First-principles data

When Bi3AsTe6 in R3m is calculated with r2SCAN+rVV10, the average on-site force constant of Bi is 77 N/m, the average on-site force constant of As is 45 N/m and the average on-site force constant of Te is 69 N/m.
We ran DFT-r2SCAN on monoclinic SrCuCrS3 in P21/m and found that its average on-site force constant of Sr is 76 N/m, its average on-site force constant of Cu is 75 N/m, its average on-site force constant of Cr is 157 N/m and its average on-site force constant of S is 122 N/m.
We ran DFT-r2SCAN on tetragonal Pr2Ti2O5S2 in I4/mmm and found that its average on-site force constant of Pr is 202 N/m, its average on-site force constant of Ti is 318 N/m, its average on-site force constant of O is 173 N/m and its average on-site force constant of S is 127 N/m.
We ran DFT-r2SCAN on Ca2VO4Cl in Pbcm and found that its average on-site force constant of Ca is 101 N/m, its average on-site force constant of V is 845 N/m, its average on-site force constant of O is 242 N/m and its average on-site force constant of Cl is 53 N/m.